At the HSE06 (partly with r²SCAN force constants) + T-matrix level, the point defect Ge_C in 4H-SiC in P6₃mc (hexagonal C position in the 4H lattice, charge q = +2, 2 unpaired e⁻) (remark: not checked against measurements; the defect's scattering is probably a little low; a weak resonance can come from the cell's size; leaves out scattering by the defect's spin or reorientation; rough, as its electronic state depends on the k-points; the force constants are rough) shows a ν_res for phonon scattering of 2.1 THz.